| crystal | system | functional | remark | hafnium–sulfur bond length [Å] | Hf-I bond length (min) [Å] | largest bond length d(Hf–I) [Å] | minimum Hf–O bond distance to the substrate [Å] | maximum Hf–O bond distance to the substrate [Å] | vertical offset Δz from the highest non-H atom of the pre-adsorption surface [Å] |
|---|---|---|---|---|---|---|---|---|---|
| (101)-oriented α-cristobalite SiO2 with a single-silanol surface concentration of 4.9 × 10¹⁴ cm⁻² | Hf atom (in HHfI2S; bonded to S and 2 I, and to 2 O of the surface) of the adsorbed product of the step O-HfI3* + H2S → O-HfI2(SH)* + HI (earlier: HfI4 binds at O-H and loses I as HI), areal coverage of 0.61 per square nanometer | r2SCAN+rVV10 | the product may have lower forms | 2.47 | 2.71 | 2.75 | 1.92 | 2.35 | 1.3 |